We ran HSE06 hybrid DFT on a slab cut parallel to the (110) plane of TiRu<sub>2</sub>Si (approximately 15 Å thick, with Pb on the outermost Si sites) and found that its workfunction is 4.2 eV.
When the (100) WPd<sub>3</sub> surface in I4/mmm, tetragonal (t<sub>film</sub> = 7.7 Å) is calculated with HSE06 hybrid DFT, the workfunction is 5.0 eV.
We ran r2SCAN meta-GGA on P substituting for O (next to 4 Sn) in a sheet of Sn3CuO4 (1 in 16) (remark: doubtful) and found that its workfunction is 5.0 eV.
We ran DFT-LDA on the (10-10) MnCoGe surface in P6<sub>3</sub>/mmc, hexagonal (t<sub>film</sub> = 13.9 Å) and found that its workfunction is 4.9 eV.
We ran BEEF-vdW on the (001) D011 NiAl<sub>3</sub> surface (t<sub>film</sub> = 12.0 Å) and found that its workfunction is 4.4 eV.
We ran LDA+SOC on a slab cut parallel to the (11-20) plane of BaGeAs (~9 Å thick) and found that its workfunction is 3.4 eV.
We ran HISS+SOC on the (110) surface of TiPtAu in I4mm (9.4 Å film) and found that its workfunction is 4.9 eV.
We ran r2SCAN meta-GGA on the (110) surface of CoNi4Cu5 in C2/m (10.1 Å film) and found that its workfunction is 4.6 eV.
When the (110) Hf<sub>5</sub>Zn<sub>3</sub> surface in P4/mmm, tetragonal (t<sub>film</sub> = 4.5 Å) is calculated with r2SCAN meta-GGA, the workfunction is 4.2 eV.
We ran mBEEF on the (110) Mg<sub>3</sub>ZrAu<sub>2</sub> surface in Pmc2<sub>1</sub>, orthorhombic (t<sub>film</sub> = 12.1 Å) and found that its workfunction is 4.1 eV.
When the (110) Ni<sub>5</sub>As surface in C2/m, monoclinic (t<sub>film</sub> = 12.2 Å) is calculated with DFT (PBEsol), the workfunction is 5.0 eV.
We ran DFT (PBEsol) on the (100) Hf<sub>2</sub>TiNbN<sub>4</sub> surface in I-4m2, tetragonal (t<sub>film</sub> = 11.0 Å) and found that its workfunction is 2.7 eV.
When the (110) HfAgZn surface in I4mm, tetragonal (t<sub>film</sub> = 10.8 Å) is calculated with r2SCAN meta-GGA, the workfunction is 4.1 eV.
When a slab cut parallel to the (001) plane of Ca<sub>4</sub>Sn<sub>2</sub>N (thickness: approx. 7 Å, indexing: ordered cell, substitution: Cd for outermost Ca) is calculated with DFT (PBEsol), the workfunction is 4.4 eV.
When the (110) Ti<sub>4</sub>Ru<sub>5</sub>Sn surface in P4/mmm, tetragonal (t<sub>film</sub> = 6.5 Å) is calculated with DFT (PBEsol), the workfunction is 4.7 eV.
We ran HSE06 hybrid DFT on the (11-20) LaYO<sub>2</sub> surface in R-3m, rhombohedral (t<sub>film</sub> = 13.4 Å) and found that its workfunction is 2.3 eV.
We ran HSE06 hybrid DFT on the (10-10) Sc<sub>2</sub>ZnAl<sub>3</sub> surface in P6<sub>3</sub>/mmc, hexagonal (t<sub>film</sub> = 13.8 Å) and found that its workfunction is 3.6 eV.
When the (10-10) surface of MgY2Rh3 in P-3m1 (4.0 Å film) is calculated with DFT (PBEsol), the workfunction is 3.1 eV.
When the (11-20) surface of LaNiCuGa in R3m (4.2 Å film) is calculated with MS-B86bl, the workfunction is 3.6 eV.
When the (100) CaRuAsF surface in P4/nmm, tetragonal (t<sub>film</sub> = 8.1 Å) is calculated with rev-vdW-DF2, the workfunction is 4.0 eV.
When a (11-20) film of Sc2InS (about 9 Å thick (on the ordered crystal's own axes), with Te for the outermost S) is calculated with HSEsol, the workfunction is 3.3 eV.
We ran DFT (PBEsol) on the (001) Zr<sub>2</sub>BN surface in Cmcm, orthorhombic (t<sub>film</sub> = 8.0 Å) and found that its workfunction is 3.3 eV.
When the (100) TaGa<sub>2</sub>Al surface in I4/mmm, tetragonal (t<sub>film</sub> = 11.4 Å) is calculated with HSE06 hybrid DFT, the workfunction is 4.3 eV.
We ran HISS on a slab cut parallel to the (100) plane of HfTiC<sub>2</sub> (thickness ≈ 10 Å, indexed as {110} in the underlying cubic cell, Cr substituted for the outermost Ti) and found that its workfunction is 3.8 eV.
We ran HSE06 hybrid DFT on the (100) Ta<sub>2</sub>Si surface in Pnma, orthorhombic (t<sub>film</sub> = 10.1 Å) and found that its workfunction is 3.7 eV.
When a neutral palladium-on-tin antisite (PdSn) in a sheet of Pd<sub>5</sub>SnTe<sub>2</sub> (calculated in a cell of 32 atoms) is calculated with r²SCAN+D3(BJ), the workfunction is 4.6 eV.
When the (10-10) Ti<sub>6</sub>CuTe<sub>2</sub> surface in P-62m, hexagonal (t<sub>film</sub> = 6.1 Å) is calculated with r²SCAN+SOC, the workfunction is 3.7 eV.
When a slab cut parallel to the (110) plane of Ir<sub>4</sub>Rh<sub>4</sub>Ni (thickness: approx. 11 Å, indexing: ordered cell, substitution: Pt for outermost Ir) is calculated with DFT (PBEsol), the workfunction is 5.3 eV.
When the (110) Hf<sub>3</sub>Mn<sub>2</sub>Pd surface in P4/mmm, tetragonal (t<sub>film</sub> = 4.5 Å) is calculated with HSE06 hybrid DFT, the workfunction is 4.1 eV.
We ran DFT (PBEsol) on the (11-20) surface of CoAg2Al2 in R3m (4.2 Å film) and found that its workfunction is 4.4 eV.
We ran DFT (PBEsol) on a slab cut parallel to the (110) plane of NbMo (approximately 9 Å thick, with W on the outermost Nb sites) and found that its workfunction is 4.7 eV.
When the (110) LaYNiCu surface in F-43m, cubic (t<sub>film</sub> = 9.8 Å) is calculated with r2SCAN meta-GGA, the workfunction is 2.8 eV.